First-principles data

We ran r2SCAN+D4 on a P atom occupying a Se lattice site in hexagonal KCuSe [P6₃/mmc, No. 194] (1 out of 8) (remark: doubtful) and found that its net spin moment of the cell is 0.397 μB and its largest spin moment on one atom is 0.036 μB. When Ti substituting for W in hexagonal WO3 [P6/mmm] (16.7% Ti) is calculated with N12, the net spin moment of the cell is 0.000 μB and the largest spin moment on one atom is 0.000 μB.